First-principles data

Sc2AuIn (space group P4/mmm) by HSE → calculated band gap 0.00 eV
TiTa2W (space group P4/mmm) by HSE → calculated band gap 0.00 eV
RuPt (space group P4/mmm, No. 123), constrained to the FePt lattice by r²SCAN → calculated band gap 0.00 eV
Al2O3 (space group P63/mmc), at 8 GPa by DD-r²SCANH → calculated band gap 8.38 eV; vs lab value: Al2O3 (α, R-3c) at ambient pressure: band gap 8.8 eV (300 K)
ZrTi₄VN₆ (space group P3m1, No. 156) by r²SCAN → calculated band gap 0.00 eV
YN (yttrium(III) nitride) (space group P6₃/mmc, No. 194) by SCAN → calculated band gap 1.11 eV; vs lab value: YN (Fm-3m): band gap 1.5 eV
Ca₃GeF₂ (space group Cmcm, No. 63), constrained to the Ca₃SnF₂ lattice by r²SCAN → calculated band gap 1.10 eV
MoTaC2 (space group P3m1) by vdW-DF-C09 → calculated band gap 0.00 eV
Li2TeI6 (space group R-3) by RS-DDH → calculated band gap 3.03 eV
PbSb2O6-type CaSb2O6 (space group P-31m) by rev-vdW-DF2 → calculated band gap 2.66 eV; vs lab value: band gap 3.6 eV (layered structure)
corundum-type In2O3 (space group R-3c), +1.5% biaxial strain in the (11-20) plane by DD-RSH-CAM+SOC → calculated band gap 3.62 eV; vs lab value: unstrained In2O3 (corundum type, R-3c): band gap 3.0 eV (approximate)
CsInF3 (space group Fm-3m) by HSE → calculated band gap 3.71 eV
Au8SnSi (space group P-42m) by HSE → calculated band gap 0.00 eV
MgZnSeTe (space group R3m, No. 160), (0001) plane strained biaxially by +0.8% by HSE → calculated band gap 2.48 eV
chalcopyrite silver indium ditelluride by HSE → calculated band gap 0.96 eV; vs lab value: band gap 1.0 eV (approximate)
Cu₄TiTe₄ (space group I4̄2m, No. 121), uniaxial strain ∥ [110]: +0.75% by HSE → calculated band gap 1.57 eV
LaAlGe₂ (space group P3̄m1, No. 164) by LDA → calculated band gap 0.00 eV
MoRu₇ (space group P6̄m2, No. 187) by LDA → calculated band gap 0.00 eV
CsBe₄P₃ (space group P4/mmm, No. 123) by HSE → calculated band gap 1.44 eV
SrCuNiZn₂ (space group Cmcm, No. 63) by HSE → calculated band gap 0.00 eV
BiInSb₂S₆ (space group Cm, No. 8), external pressure of 2 GPa by HSE06+D3(BJ) → calculated band gap 1.17 eV
ScYN₂ (space group Pmmn, No. 59) by GGA-PBEsol → calculated band gap 0.00 eV
La2TiNbGe2 (space group P-4m2), +2% biaxial strain in the (001) plane, other dimensions held by AM05 → calculated band gap 0.00 eV
Mg₂CdN₂ (space group C2/m, No. 12), constrained to the Mg₂ZnN₂ lattice by r²SCAN → calculated band gap 1.18 eV